Calculated properties

formula  symmetry  case  method  remark  a_iso(¹¹⁹Sn) [MHz]  anisotropic ¹¹⁹Sn hyperfine coupling constant b (A∥ = a + 2b) [MHz]
rutile SnO2  P42/mnm  O self-interstitial (O_i), charge +1, spin 1/2, about C1 symmetry, nucleus: Sn with 6 O at 1.96 to 2.10 Å, 2.09 Å from the atom with the most spin  PBEsol on HSE06 geometries  the isotropic part lacks core polarization  12.2  -3.10